Computed values

Compound & System & Method & Result \\
\hline
clean Si(001)-(2×1) & reaction SiH2Cl2(g) → SiHCl2* + H* (dissociative adsorption; SiHCl2 goes to the Ge atom and H to the Si atom) at neighbouring atoms of two dimers in one row (bare Si and bare Ge), 2.36 nm² slab cell & r2SCAN+rVV10 & R(Si-Ge) in the transition-state geometry, new bond 2.78 Å; R(H-Si) in the transition-state geometry, new bond 1.79 Å; d(Si–H) at the TS (bond cleaved) 1.65 Å; lower bound on the imaginary mode frequency at the first-order saddle point 95 cm^-1 \\
2×1-reconstructed clean Ge(001) surface at +1.5% biaxial in-plane strain & reaction SiH2Cl2(g) → SiH2Cl* + Cl* (dissociative adsorption; the two halves go to facing atoms of two dimer rows) at whichever two nearby dimer atoms give the lowest path (bare Ge and bare Ge), 2.64 nm² slab cell & r2SCAN+rVV10 & R(Si-Ge) in the transition-state geometry, new bond 2.92 Å; R(Cl-Ge) in the transition-state geometry, new bond 2.58 Å; d(Si–Cl) at the TS (bond cleaved) 2.19 Å; lower bound on the imaginary mode frequency at the first-order saddle point 49 cm^-1 \\